r2SCAN meta-GGA run on TlPaF6 [R-3m] finished: calculated density = 6.10 g/cm³, signed distance to the hull of all other phases (positive above) = 28 meV atom⁻¹, energy of cohesion = 5.24 eV per atom
r2SCAN+rVV10 run on VCl2 [Pmma] finished: calculated density = 3.20 g/cm³, signed distance to the hull of all other phases (positive above) = 43 meV atom⁻¹, energy of cohesion = 4.25 eV per atom [observed: VCl2 (P-3m1): cohesive energy 3.98 eV per atom (heats of formation); VCl2 (hexagonal, P-3m1): density 3.09 g/cm³]
r2SCAN+U run on CrMoO4 [Pnc2] finished: calculated density = 5.58 g/cm³
r2SCAN meta-GGA run on LiVN2F4 [I-4] finished: calculated density = 2.57 g/cm³, signed distance to the hull of all other phases (positive above) = 133 meV atom⁻¹, energy of cohesion = 4.74 eV per atom
r2SCAN+rVV10 run on BaNiC2 [Cmcm] finished: calculated density = 5.88 g/cm³, signed distance to the hull of all other phases (positive above) = 9 meV atom⁻¹, energy of cohesion = 5.76 eV per atom
r2SCAN meta-GGA run on LaPd2O4 [I41/a] finished: calculated density = 7.60 g/cm³, signed distance to the hull of all other phases (positive above) = -33 meV atom⁻¹, energy of cohesion = 5.12 eV per atom, DOS(E_F) = 0.54 per eV per atom
r2SCAN+U run on PbMn3O4 [I-42m] finished: calculated density = 6.08 g/cm³, signed distance to the hull of all other phases (positive above) = 100 meV atom⁻¹
r2SCAN+U run on Na4FeO2F3 [P3m1] finished: calculated density = 3.48 g/cm³, signed distance to the hull of all other phases (positive above) = 27 meV atom⁻¹
r2SCAN+rVV10 run on ArNiF4 [P2_1/c], NSP calculation finished: calculated density = 3.24 g/cm³, energy of cohesion = 2.70 eV per atom, DOS(E_F) = 0.49 per eV per atom
r2SCAN meta-GGA run on YTl [Cmcm] finished: calculated density = 8.57 g/cm³, signed distance to the hull of all other phases (positive above) = -23 meV atom⁻¹, energy of cohesion = 3.59 eV per atom, DOS(E_F) = 0.75 per eV per atom
DFT (PBE) run on KMg4Sb3 [P4/mmm] finished: calculated density = 3.35 g/cm³, energy of cohesion = 2.34 eV per atom
r2SCAN+rVV10 run on NaSO3F·H2O [P2_1] finished: calculated density = 2.19 g/cm³, energy of cohesion = 3.98 eV per atom